Calculated properties

formula  symmetry  system  functional  remark  result
diamond cubic Si  Fd-3m  Ag on Si's site next to interstitial H, charge +1, spin 1/2, about C1 symmetry, nucleus: Si with 4 Si at 2.36 to 2.37 Å, 3.76 Å from the atom with the most spin  hybrid DFT (HSE06)  -  net spin within the atom's Voronoi cell 0.033 electrons; integrated s spin density inside the atomic PAW sphere 0.002 electrons; PAW-sphere p spin population of the atom 0.013 electrons; d-projected spin magnetization within the atom's PAW sphere 0.001 electrons
4H-carborundum  #186  complex of a silicon vacancy defect and silicon-site phosphorus (Vac$_\text{Si}$–P$_\text{Si}$), 4H polytype, charge -1, spin 1, on the hexagonal site of Si and the quasi-cubic site of Si, about Cs symmetry, nucleus: P with 4 C at 1.69 to 1.86 Å, part of the defect, 3.73 Å from the atom with the most spin  r²SCAN on HSE06 geometries  -  net spin within the atom's Voronoi cell -0.001 electrons
hafnium(IV) oxide  #29  oxygen-site fluorine (F$_\text{O}$), charge 0, spin 1/2, on the O site with 3 Hf at a mean 2.10 Å, about C1 symmetry, nucleus: Hf with 7 O at 2.06 to 2.22 Å, 3.38 Å from the atom with the most spin  PBEsol on HSE06 geometries  this charge is never the stable one; the electron may be partly the host's own  net spin within the atom's Voronoi cell 0.027 electrons